crystal  symmetry  case  functional  RPA-corrected E_f(V_Pd) [eV]
Pd3Cd  I4/mmm  V_Pd⁰ defect  r2SCAN with the RPA's correction  1.31